First-principles data

CoPO4 [#9] was studied in r²SCAN+U+rVV10 (remark: not an altermagnet), where its spin polarisation of a current along its best direction equals 0.00 %, its largest altermagnetic splitting equals 0.00 eV and its mean altermagnetic splitting equals 0.000 eV.
AgAsO3 [#148] was studied in r2SCAN, where its density equals 6.43 g/cm³, its energy above competing phases equals -19 meV/atom and its cohesive energy equals 3.84 eV/atom.
Within HSE06, Li2BiS3 [#2] is found to have a theoretical band gap of 2.02 eV.
Within derived from diffusion Monte Carlo on cohesion (with LDA's fixed nodes) and from the RPA on formation and cohesion (on r²SCAN's orbitals), calcium ferrite-type CaAl2O4 [Pnma] is found to have a shortfall of the RPA's cohesive energy of 0.25 eV per atom.
The (01-11) surface plane of V3Cr2Ga [#164] (non-spin-polarized) was studied in PBEsol, where its surface energy equals 3.02 J/m2.
Within r2SCAN, W2FeB2 [#127] is found to have a formation energy of -0.38 eV/atom.
TiNb5C6 [#12] was studied in r2SCAN, where its shear modulus equals 214 GPa and its Young's modulus equals 519 GPa.
Within r2SCAN, Ti5Ga2C3 [#166] is found to have a volume of 12.9 Å³/atom.